Compound; System; Method; Remark; Result
a-InGaZnO4 obtained at a quenching rate of 270 K ps⁻¹; "O atom (bonded to 2 In and 2 Zn; 3.20 Å from the defect) at interstitial H (charge -1; as a hydroxyl; nearest metals Zn at 2.5 Å, Ga at 2.6 Å, Zn at 2.6 Å, Ga at 2.8 Å and In at 2.8 Å)"; LAK on r²SCAN geometries; "such values missed their lab check; a learned potential made the glass; it may ionize in a larger cell; metals trap two of the electrons, and in HSE06 such forms are almost never as stable as charge +1; the sign means little, as η is near 1"; quadrupole coupling C_Q of ¹⁷O -2.01 MHz
amorphous In-Zn oxide (In:Zn = 1:5); O atom (bonded to 1 In and 3 Zn at 1.84 to 2.54 Å), defect-free, quenched sample 2; r²SCAN with semicore states; "such values missed their lab check; a learned potential made the glass"; quadrupole coupling C_Q of ¹⁷O -2.52 MHz
amorphous In-Ga-Zn oxide (In:Ga:Zn = 1:1:2); O atom (bonded to 1 In and 3 Zn at 2.00 to 2.12 Å), defect-free, quenched sample 2; HSE06 on r²SCAN geometries; "such values missed their lab check; a learned potential made the glass"; quadrupole coupling C_Q of ¹⁷O 4.64 MHz
a-InGaZnO (In:Ga:Zn = 3:1:2); "O atom (bonded to 2 In and 1 Ga; to 2 In, 1 Ga and 1 Zn without the defect; 3.66 Å from the defect) at an O vacancy (charge +2; the missing O was bonded to 1 In, 1 Ga and 2 Zn; nearest metals Zn at 2.6 Å, Zn at 2.9 Å, Ga at 3.1 Å, In at 3.1 Å and In at 3.4 Å)"; r2SCAN; "such values missed their lab check; a learned potential made the glass; includes a lasting rearrangement of the glass"; "quadrupole coupling C_Q of ¹⁷O 3.24 MHz; field-gradient asymmetry η 0.26"
amorphous indium gallium oxide with an atomic In:Ga ratio of 3:1; "O atom (bonded to 4 In; 3.94 Å from the defect) at interstitial H (charge -1; as H on metal; nearest metals In at 1.8 Å, In at 1.9 Å, Ga at 2.8 Å, Ga at 3.2 Å and In at 3.5 Å)"; LAK on r²SCAN geometries; "such values missed their lab check; a learned potential made the glass; usually not the lowest form at this charge"; quadrupole coupling C_Q of ¹⁷O 1.76 MHz
a-InGaZnO (In:Ga:Zn = 3:2:1); "O atom (bonded to 2 In and 1 Zn; 3.36 Å from the defect) at interstitial H (charge +1; as a hydroxyl; nearest metals Ga at 2.4 Å, Zn at 2.5 Å, Ga at 3.1 Å, In at 3.2 Å and Zn at 3.7 Å)"; HSE06 on r²SCAN geometries; "such values missed their lab check; a learned potential made the glass"; quadrupole coupling C_Q of ¹⁷O 2.73 MHz
a-InGaZnO (In:Ga:Zn = 2:1:1); O atom (bonded to 2 In and 1 Ga at 1.82 to 2.08 Å), defect-free, quenched sample 4; HSE06 on r²SCAN geometries; "such values missed their lab check; a learned potential made the glass"; quadrupole coupling C_Q of ¹⁷O 3.85 MHz
a-InGaZnO (In:Ga:Zn = 2:1:3); O atom (bonded to 3 In and 1 Zn at 1.96 to 2.22 Å), defect-free, quenched sample 1; LAK on r²SCAN geometries; "such values missed their lab check; a learned potential made the glass"; quadrupole coupling C_Q of ¹⁷O -2.11 MHz
amorphous Ga2O3; "O atom (bonded to 2 Ga; 3.16 Å from the defect) at an O vacancy (charge 0; the missing O was bonded to 4 Ga; nearest metals Ga at 1.4 Å, Ga at 2.0 Å, Ga at 2.1 Å, Ga at 2.2 Å and Ga at 3.4 Å)"; r2SCAN; "such values missed their lab check; a learned potential made the glass"; "quadrupole coupling C_Q of ¹⁷O 4.83 MHz; field-gradient asymmetry η 0.66"
a-InGaZnO (In:Ga:Zn = 1:4:1); "O atom (bonded to 1 In and 2 Ga; 3.70 Å from the defect) at an O vacancy (charge +2; the missing O was bonded to 2 In and 1 Ga; nearest metals Ga at 2.2 Å, In at 2.5 Å, In at 2.6 Å, Ga at 3.1 Å and In at 3.4 Å)"; LAK on r²SCAN geometries; "such values missed their lab check; a learned potential made the glass"; quadrupole coupling C_Q of ¹⁷O 6.08 MHz
amorphous indium zinc oxide with an atomic In:Zn ratio of 1:1; "O atom (bonded to 3 In and 1 Zn; 2.86 Å from the defect) at an O vacancy (charge +2; the missing O was bonded to 2 In and 1 Zn; nearest metals In at 2.1 Å, Zn at 2.2 Å, In at 2.3 Å, Zn at 2.9 Å and In at 2.9 Å)"; LAK on r²SCAN geometries; "such values missed their lab check; a learned potential made the glass"; quadrupole coupling C_Q of ¹⁷O 2.45 MHz
amorphous In-Ga-Zn oxide (In:Ga:Zn = 4:1:1); "O atom (bonded to 3 In and 1 Zn; 2.86 Å from the defect) at interstitial H (charge -1; as H on metal; nearest metals In at 1.9 Å, In at 2.1 Å, In at 2.9 Å, In at 3.0 Å and Zn at 3.4 Å)"; r2SCAN; "such values missed their lab check; a learned potential made the glass; usually not the lowest form at this charge"; "quadrupole coupling C_Q of ¹⁷O 2.51 MHz; field-gradient asymmetry η 0.41"
amorphous In-Ga-Zn oxide (In:Ga:Zn = 1:3:2); "O atom (bonded to 1 Ga and 2 Zn; 3.19 Å from the defect) at an O vacancy (charge +2; the missing O was bonded to 3 Ga; nearest metals Ga at 1.9 Å, Ga at 1.9 Å, Ga at 2.4 Å, Zn at 2.7 Å and Zn at 3.1 Å)"; r2SCAN; "such values missed their lab check; a learned potential made the glass"; "quadrupole coupling C_Q of ¹⁷O 4.35 MHz; field-gradient asymmetry η 0.75"
a-InGaZnO (In:Ga:Zn = 4:2:3); O atom (bonded to 1 In, 1 Ga and 2 Zn at 1.92 to 2.10 Å), defect-free, quenched sample 5; r²SCAN with semicore states; "such values missed their lab check; a learned potential made the glass; the sign means little, as η is near 1"; quadrupole coupling C_Q of ¹⁷O 1.44 MHz
a-InGaZnO (In:Ga:Zn = 2:2:1); O atom (bonded to 1 In, 1 Ga and 1 Zn at 1.82 to 2.13 Å), defect-free, quenched sample 1; r²SCAN with semicore states; "such values missed their lab check; a learned potential made the glass"; quadrupole coupling C_Q of ¹⁷O 5.09 MHz
a-InGaZnO (In:Ga:Zn = 5:1:6); O atom (bonded to 3 Zn at 1.87 to 1.93 Å), defect-free, quenched sample 3; LAK on r²SCAN geometries; "such values missed their lab check; a learned potential made the glass"; quadrupole coupling C_Q of ¹⁷O -2.38 MHz